Computed values

At the DFT (r2SCAN) level, GaCu2CaSi (#107) (lattice parameters set to CaRh2GaSi values) shows a basal-plane ρ_e-ph at room temperature of 17.60 micro-ohm cm, a phonon-induced electrical resistivity in the c direction at room temperature of 11.51 micro-ohm cm, an e-ph coupling constant of 0.476 and an electron MFP at room temperature of 7.662 nm.

According to DFT (r2SCAN), Zn4NiSc (#187) (lattice parameters set to YNiZn4 values) has a basal-plane ρ_e-ph at room temperature of 62.00 micro-ohm cm, a phonon-induced electrical resistivity in the c direction at room temperature of 35.00 micro-ohm cm, an e-ph coupling constant of 0.949 and an electron MFP at room temperature of 3.118 nm.